First-principles data

formula; symmetry; system; theory; remark; result; measured
Al2AgCo; P4/mmm; -; r²SCAN; -; resistivity times mean free path along worst axis 19.7 ×10⁻¹⁶ Ω m²; -
La3Pd8Ag; R3m; -; r²SCAN; -; "states at the Fermi level per eV per atom of its element (La 5d) 0.45; states at the Fermi level per eV per atom of its element (La 4f) 0.039; states at the Fermi level per eV per atom of its element (Pd 4d) 0.14; states at the Fermi level per eV per atom of its element (Ag 4d) 0.017"; -
Nb3RhSe6; P6_322; -; r²SCAN; -; formation energy -0.92 eV/atom; -
Al2GaAgLa; Imm2; -; r²SCAN; -; "plasma frequency 3.99 eV; rms Fermi velocity 6.74 ×10⁵ m/s; resistivity times mean free path 22.6 ×10⁻¹⁶ Ω m²; lowest plasma frequency 3.14 eV; highest plasma frequency 4.51 eV; resistivity times mean free path along best axis 19.2 ×10⁻¹⁶ Ω m²"; -
Ba4YPu3O12; Im-3m; -; r²SCAN; -; volume 16.7 Å³/atom; -
InPtPdNi; F-43m; -; r²SCAN; -; "wavelength (dip in reflectance) 620 nm; reflectance (dip in reflectance) 49 %"; -
InGeMoO6; P42nm; -; r2SCAN+U; -; electron effective mass 2.40 m_e; -
PuThS2; R-3m; -; r²SCAN; -; "nearest neighbours (Pu–S) 2.81 Å; nearest neighbours (Th–S) 2.87 Å"; -
Bi2ZnSr2; Ibam; -; r2SCAN+rVV10; -; volume 33.1 Å³/atom; -
Cu4MgSc2Y; R-3m; -; r²SCAN; -; volume 17.6 Å³/atom; -
GaIr2Mg8; C2/m; -; r²SCAN; -; states at the Fermi level 0.29 per eV per atom; -
Rh5B4; P63/mmc; -; r²SCAN; -; states at the Fermi level 0.43 per eV per atom; -
FeCrO3; R-3; -; r2SCAN+U; -; "elastic constant (C11) 376 GPa; elastic constant (C12) 172 GPa; elastic constant (C13) 148 GPa; elastic constant (C33) 322 GPa; elastic constant (C44) 106 GPa; elastic constant (C14) 6.6 GPa"; -
AlCo6Hf5; Immm; -; r²SCAN; -; "states at the Fermi level per eV per atom of its element (Hf 5d) 0.39; states at the Fermi level per eV per atom of its element (Co 3d) 0.15; states at the Fermi level per eV per atom of its element (Al 3p) 0.24"; -
Cu3PtY2Ge4; P-4m2; -; r²SCAN; metallic, and in good metals electrons carry most of the heat; "bulk over shear modulus 3.29; longitudinal sound speed 4.44 km/s; transverse sound speed 2.07 km/s; mean sound speed 2.33 km/s; Debye temperature 268 K; minimum lattice thermal conductivity 0.72 W/(m K)"; -
Au2CuMn; I4/mmm; -; r²SCAN; -; "mean Bader charge (Mn) 1.03 e; mean Bader charge (Cu) 0.25 e; mean Bader charge (Au) -0.64 e"; -
PaMnKO5; C2/c; -; r2SCAN+U; -; "electron density of states mass 5.3 m_e; effective density of conduction states at 300 K 3.1e+20 per cm³; distance to the next conduction band of its spin 0.05 eV; distance to the conduction bottom of the other spin 1.54 eV; hole mass 2.4 m_e; hole density of states mass 1.4 m_e"; -
Rb5GeP3; Pnma; -; r2SCAN+rVV10; -; "mean Bader charge (Rb) 0.74 e; mean Bader charge (Ge) 0.38 e; mean Bader charge (P) -1.36 e"; -
CuHfB; Cmcm; -; r²SCAN; -; "field gradient Vzz (Hf) -6.96 ×10²¹ V/m²; field gradient's asymmetry (Hf) 0.41; quadrupole coupling size (Hf) 567 MHz; highest NQR line (Hf) 119 MHz; field gradient Vzz (Cu) -1.38 ×10²¹ V/m²; field gradient's asymmetry (Cu) 0.86"; -
stibnite Sb2S3; Pnma; -; r2SCAN+rVV10 shifted to the HSE06 gap; -; "refractive index at 589 nm (along a) 3.56; refractive index at 589 nm (along b) 4.53; refractive index at 589 nm (along c) 4.36"; refractive index 3.308 (at 1550 nm, crystalline state, ellipsometry), refractive index 4.49 (stibnite, single crystal, at 589 nm, smaller of two measured principal indices)
Nd4NaN2I7; Pna2_1; -; HSE06; 4f levels left out; calculated band gap 3.59 eV; -
GaSr2GeTe5; Cmc2_1; -; r2SCAN+rVV10; -; "nearest neighbours (Ga–Te) 2.59 Å; nearest neighbours (Ge–Te) 2.68 Å; nearest neighbours (Sr–Te) 3.31 Å"; -
IrNiP; F-43m; Mössbauer signal from 193Ir nuclei; r²SCAN; -; "isomer shift against Ir metal (Ir) -0.15 mm/s; quadrupole splitting (Ir) 0.00 mm/s"; -
Ru6NbTa5; Immm; -; r²SCAN; -; "states at the Fermi level per eV per atom of its element (Ta 5d) 0.51; states at the Fermi level per eV per atom of its element (Nb 4d) 0.88; states at the Fermi level per eV per atom of its element (Ru 4d) 0.50"; -